formula; functional; remark; shortest Rh-Rh distance [Å]
Σ57 (227)[1-10] symmetric tilt grain boundary in fcc Rh; r²SCAN; may include another fault beside the boundary; 2.53